Calculated properties

| crystal | space group | theory | states at Fermi level with spin-orbit coupling [per eV per atom] |
|---|---|---|---|
| orthorhombic Pd5Pt2Zn | No. 55 | r2SCAN | 1.14 |